Computed values

We ran HSE06 on r²SCAN geometries on a Zn atom (bonded to 4 O; 3.01 Å from the defect) at interstitial H (charge -1; as H on metal; nearest metals In at 1.8 Å, In at 1.9 Å, Zn at 2.8 Å, Zn at 3.0 Å and Zn at 3.3 Å) in low-density amorphous InGaZnO$_4$ (5.24 g/cm³) (remark: such values missed their lab check; a learned potential made the glass; usually not the lowest form at this charge; includes a lasting rearrangement of the glass) and found that its quadrupole coupling C_Q of ⁶⁷Zn is -46.4 MHz.